First-principles data

formula  symmetry  system  theory  remark  result
BaPdIn$_2$Ge  #107  (112) surface  RPBE  -  adsorption energy of H by RPBE -0.26 eV; adsorption energy of OH by RPBE -0.47 eV; adsorption energy of H less that of OH by RPBE 0.22 eV
Mn$_5$B$_3$  #140  (001) surface  RPBE  -  adsorption energy of H by RPBE -0.62 eV; adsorption energy of OH by RPBE -0.95 eV; adsorption energy of H less that of OH by RPBE 0.33 eV
AgPbCuTe3  P21/m  (001) surface  RPBE  relaxed again to a c axis 8% longer than its try's  adsorption energy of H by RPBE 0.154 eV
Er3As2Te  P-3m1  (10-12) surface  RPBE  -  adsorption energy of H by RPBE 0.16 eV; adsorption energy of OH by RPBE -1.45 eV; adsorption energy of H less that of OH by RPBE 1.62 eV